Simulation summary

r²SCAN gives Fe6Ni2N (P4/mmm) a heat of formation of 0.03 eV/atom.
r²SCAN predicts that Ca3AlN3 (P4/mmm) has a calculated density of 2.77 g/cc, an E_coh per atom of 4.40 eV/atom and a D(E_F) of 0.225 per eV per atom. In the lab, Ca3AlN3 (monoclinic, P21/c) shows a density of 2.993 g/cm³ (single crystal, calculated from X-ray cell).
r²SCAN+rVV10 gives Sc4Ru2CdZn (P4/mmm) a shear modulus of elasticity of 47 GPa and an E of 124 GPa.
r²SCAN predicts that the (100) surface of Th2Se3 (Pnma) has a workfunction of 3.67 eV.